Computed values

| compound | space group | case | theory | remark | result |
|---|---|---|---|---|---|
| Fe4 Mn3 | C2/m | - | PBEsol+DMFT | - | largest local d moment surviving at long times in the paramagnet 1.574 Bohr magnetons; maximum equal-time d-shell moment 2.492 Bohr magnetons |
| Cr1 Mo2 W1 | F-43m | - | PBEsol+DMFT | - | largest local d moment surviving at long times in the paramagnet 0.195 Bohr magnetons; maximum equal-time d-shell moment 1.950 Bohr magnetons; quasiparticle mass enhancement factor m*/mb 1.166 |
| Cu1 O3 Si1 | Pmma | - | PBEsol+DMFT | not the ground state | largest local d moment surviving at long times in the paramagnet 0.857 Bohr magnetons; maximum equal-time d-shell moment 0.937 Bohr magnetons |
| Co9 Ir5 | P3m1 | - | PBEsol+DMFT | - | largest local d moment surviving at long times in the paramagnet 0.869 Bohr magnetons; maximum equal-time d-shell moment 1.651 Bohr magnetons |
| CaRhAsF | P4/nmm | neutral Ca vacancy, 32-atom cell | PBEsol+DMFT | - | largest local d moment surviving at long times in the paramagnet 0.074 Bohr magnetons; maximum equal-time d-shell moment 1.179 Bohr magnetons |
| Fe2 Ga1 Ti1(110) | Fm-3m | 8.1 Å slab | PBEsol+DMFT | - | largest local d moment surviving at long times in the paramagnet 1.228 Bohr magnetons; maximum equal-time d-shell moment 2.085 Bohr magnetons; quasiparticle mass enhancement factor m*/mb 2.211 |
| Cu2 Ir2 O3 S3 | Cm | - | PBEsol+DMFT | - | largest local d moment surviving at long times in the paramagnet 0.006 Bohr magnetons; maximum equal-time d-shell moment 0.310 Bohr magnetons |
| corundum-type V2O3 | R-3c | - | PBEsol+DMFT | - | largest local d moment surviving at long times in the paramagnet 1.617 Bohr magnetons; maximum equal-time d-shell moment 2.059 Bohr magnetons; quasiparticle mass enhancement factor m*/mb 4.831 |
| Cu5 Ni3 | Cmmm | - | PBEsol+DMFT | - | largest local d moment surviving at long times in the paramagnet 0.248 Bohr magnetons; maximum equal-time d-shell moment 0.990 Bohr magnetons; quasiparticle mass enhancement factor m*/mb 1.700 |
| Cu1 Mg1 O2 | Cmme | neutral vacant O site (6-fold site), 32-atom supercell | PBEsol+DMFT | - | largest local d moment surviving at long times in the paramagnet 0.876 Bohr magnetons; maximum equal-time d-shell moment 0.946 Bohr magnetons |
| Ba1 S4 Sr1 Ti1 | P21/m | - | PBEsol+DMFT | - | largest local d moment surviving at long times in the paramagnet 0.000 Bohr magnetons; maximum equal-time d-shell moment 1.452 Bohr magnetons |
| Fe2 Ni1 Pd1(100) | I4/mmm | 3.6 Å slab | PBEsol+DMFT | - | largest local d moment surviving at long times in the paramagnet 2.792 Bohr magnetons; maximum equal-time d-shell moment 2.922 Bohr magnetons |